crystal	space group	experiment	functional	remark	result
molybdenum iridium phosphide MoIrP	#62	-	r2SCAN	-	magnetic moment per atom 0.0 μ_B/atom
Al4CO4	#8	-	HSE06	-	theoretical direct band gap 4.97 eV
vanadium nickel phosphide VNi2P2	#166	-	r2SCAN	-	E_f -0.4 eV per atom
antiperovskite Sc3AlC	#221	-	r2SCAN	-	average 400–700 nm optical absorption per particle volume for a small spherical nanoparticle in water 10.1 μm² per μm³
Rh2AlGe2	P-3m1	-	r2SCAN	-	volume 16 Å³ per atom
GdFeO3-type BaZrS3	-	-	r2SCAN	without LO-TO splitting	maximum zone-center phonon frequency (no LO-TO splitting) 422 cm-1
KCN	#160	KCN (Fm-3m): refractive index = 1.41 (single crystal, at 589 nm, 298 K)	HSE06, of the electrons alone, at long wavelengths	-	double refraction 0.109; refraction index 1.475
lithium cobalt fluoride Li3CoF5	#4	-	r2SCAN+U	-	E_f -2.9 eV per atom
lithium bismuth zinc oxide Li3BiZn2O6	#12	-	a thermal average over PBEsol's bands (fitted to HSE06's)	-	conduction-band conductivity mass m*_σ based on HSE06 band energies 0.508 m₀
Sc2RhIr intermetallic	#225	-	r2SCAN	-	density ρ 9.64 g/cm^3; energy above the lowest-energy combination of other phases -8 meV per atom; DOS at E_F 0.27 per eV per atom
potassium barium bismuth hydride K3Ba2Bi2H	#119	-	r2SCAN	-	theoretical band gap E_g 0.7 eV
cesium niobium selenide CsNb6Se8	#147	-	r2SCAN+rVV10	-	volume 21 Å³ per atom
scandium beryllium boride ScBe4B	#191	-	r2SCAN	-	magnetic moment per atom 0.0 μ_B/atom
zirconium titanium sulfide ZrTi2S6	#11	-	HSE06	-	theoretical band gap E_g 1.0 eV
Sr2MgZn3 intermetallic	#187	-	r2SCAN	-	E_f -0.2 eV per atom
Al3PS6	#148	-	LDA	-	TD-DFT optical penetration depth δ_p at λ = 30.4 nm 304.9 nm; TD-DFT optical penetration depth δ_p at λ = 58.4 nm 16.9 nm; R(30.4 nm) from TDDFT 0.33 %; R(58.4 nm) from TDDFT 14.3 %; ratio of the absorption depth at 30.4 nm to that at 58.4 nm 18.1